Computed values

At the r2SCAN level, CdZn4S4Se in I-4m2, tetragonal shows a volume of 21 Å³ per atom.

According to r2SCAN, a Hf4C2SbAs(11-20) slab in P-6m2, hexagonal (film thickness 8.4 Å) has a density of states within about 0.2 eV of the Fermi level of 0.352 states/eV per atom.

According to HSE06, Lu substituting for Sr in Sr2Cu3O5 in Cmmm (1 in 8) has a density of states within about 0.4 eV of the Fermi level of 0.201 states/eV per atom.

According to r²SCAN+rVV10, TaWSi in Ima2, orthorhombic has a density of states within about 0.2 eV of the Fermi level of 0.648 states/eV per atom.

At the r2SCAN level, a neutral Ti-on-Pd antisite in TiPdPb in F-43m (24-atom cell) (remark: doubtful: the moment doesn't fit the electron count, so bands are partly filled on this k-mesh) shows a net spin moment of the cell of 4.222 μB and a largest spin moment on one atom of 1.310 μB.

According to vdW-DF-cx, a ScNi8P2(001) slab in C2/m, monoclinic (film thickness 20.2 Å) has a calculated band gap of 0.0 eV.

According to rev-vdW-DF2, a nanosheet of W2ReS6 in Cm, monoclinic (2-layer) has a calculated band gap of 0.0 eV.

At the HSE06 level, SnSi3O8 in P3m1 shows a mean electron mass of 0.74 electron masses.

At the PBEsol level, a Sc2Co3Al(10-10) slab in P63/mmc, hexagonal (film thickness 8.7 Å) shows a surface energy of 2.3 J/m².

According to SG4, CdHgSnSiP4 in Ama2, orthorhombic has an energy of mixing from Hg2SnSiP4 and Cd2SnSiP4 in the Ama2 structure of 0.523 meV/atom.

At the LDA level, a (010) film of W5Ag (about 14 Å thick ({100} on the underlying cubic axes)) shows a calculated band gap of 0.0 eV.

At the PBEsol level, Ba2Y2Ge2O in I4/mmm (remark: without LO-TO splitting) shows a top optical phonon of 360 cm⁻¹.

According to PBEsol, an YNiZnSi2(100) slab in I-4m2, tetragonal (film thickness 7.8 Å) has a work function of 4.2 eV.

According to r²SCAN+D3(BJ), P incorporated on the S sublattice (next to 3 Hf) in HfTaS2Se2 in P3m1, trigonal (sublattice concentration 1/8) has a density of states within about 0.4 eV of the Fermi level of 0.350 states/eV per atom.

According to r²SCAN+D3(BJ), Zn incorporated on the In sublattice in InGa5S6 in P3m1, trigonal (sublattice concentration 1/4) has a substitution energy of 0.9 eV.

According to HISS, the (10-11) surface of RaAs2O6 in P-31m (13.9 Å film) (remark: doubtful: it includes the strain energy of another functional's geometry) has a surface energy of 0.5 J/m².

At the HSE06 level, Ga substituting for Ge in Cd2GeAs4 in Pnma (1 in 4) shows a calculated widest gap near the Fermi level of 0.639 eV and a calculated gap between filled and empty levels of 0.000 eV.

According to BEEF-vdW, RaAg2SnSe4 in I222, orthorhombic (remark: doubtful: it includes the strain energy of another functional's geometry) has an energy of formation of -0.7 eV per atom.

According to LDA, TlAgMnSnBr6 in R3, rhombohedral (remark: doubtful: it includes the strain energy of another functional's geometry) has an energy of formation of -0.8 eV per atom.

At the optB88-vdW level, a neutral W vacancy in TaWS2Se2 in R3m (24-atom cell, from the pure elements) (remark: doubtful: it includes the strain energy of another functional's geometry) shows a defect formation energy of 4.8 eV.

According to PBEsol, the (110) surface of Ti3Nb2Ru5 in P2/m (8.4 Å film) has a density of states within about 0.2 eV of the Fermi level of 0.734 states/eV per atom.

At the r2SCAN level, a Sr2SnSb2(100) slab in P4/mbm, tetragonal (film thickness 8.2 Å) shows a density of states within about 0.2 eV of the Fermi level of 0.522 states/eV per atom.

At the PBEsol+DMFT level, RbNiInCl6 in P312, trigonal shows a largest lasting moment of a d shell in the paramagnet of 1.883 μB and a largest instantaneous moment of a d shell of 1.915 μB.

At the HSE06 level, the (11-20) surface of RbLaSe2 in R-3m (17.6 Å film) shows an electron affinity of 2.0 eV.